Computed values

r2SCAN+rVV10 gives In_6/α-cristobalite SiO2(101), F coverage 4.9 per nm² (lowest form found, unreacted with the surface) (remark: this method missed its lab check; rests on an intact structure that is metastable against reacting with the surface) a fragmentation energy into adsorbed clusters of 3 and 3 atoms of 3.00 eV.